eta-Sn4Au(0 1 0) surface (Ccce, #68), t_film = 17.6 Å by hybrid DFT (HSE06) (remark: doubtful) -> density of states within about 0.2 eV of the Fermi level 0.454 states/eV per atom
Au2Ag3, (0001) film, about 12 Å thick ({111} on the underlying cubic axes), with Cu for the outermost Ag by TASK -> density of states within about 0.2 eV of the Fermi level 0.273 states/eV per atom
Al3Au2NiZrSc2(0 1 0) surface (Amm2, #38), t_film = 6.2 Å by DFT (r2SCAN) -> density of states within about 0.2 eV of the Fermi level 0.879 states/eV per atom
Sc6GeTe5 (C2/m), (010) surface, 12.2 Å film by DFT-PBEsol -> density of states within about 0.2 eV of the Fermi level 0.728 states/eV per atom
PdNi2B (Cmcm) by HSE03 -> density of states within about 0.2 eV of the Fermi level 0.415 states/eV per atom
Pb2Lu (I4/mmm, #139) by hybrid DFT (HSE06) -> density of states within about 0.2 eV of the Fermi level 0.708 states/eV per atom, mean Fermi velocity 8.028 10⁵ m/s
Sc4SiPS2 (I-4m2, #119) by DFT (LDA) -> density of states within about 0.2 eV of the Fermi level 0.249 states/eV per atom
PtZr2Si2Ge(1 0 0) surface (Pmn21, #31), t_film = 6.0 Å by hybrid DFT (HSE06) -> density of states within about 0.2 eV of the Fermi level 0.393 states/eV per atom
Ga3MnCa3Ge2 (P-62m, #189) by HISS -> density of states within about 0.2 eV of the Fermi level 0.235 states/eV per atom, spin polarisation near the Fermi level -33.91 %, largest spin moment on one atom 4.435 μB
AuFeSb4(1 1 0) surface (P2/m, #10), t_film = 9.4 Å by WC -> density of states within about 0.2 eV of the Fermi level 0.451 states/eV per atom
Al5CuNi2Ti2(1 0 0) surface (P4/mbm, #127), t_film = 4.3 Å by DFT-PBEsol -> density of states within about 0.2 eV of the Fermi level 0.977 states/eV per atom
NiTaHfSi2(0 1 0) surface (C2/m, #12), t_film = 5.7 Å by DFT-PBEsol -> density of states within about 0.2 eV of the Fermi level 0.835 states/eV per atom